First-principles data

formula & system & theory & remark & LTC at room temperature with the defect modelled solely by its mass difference ΔM [W m-1 K-1] \\
\hline
zinc-blende GaSb & $\mathrm{Sn_{Sb}}$, charge -1, no free-carrier scattering, 1e20 defects/cm³ & r2SCAN + T-matrix and Boltzmann transport & this method missed its lab check on dopants that give free carriers & 36.2 \\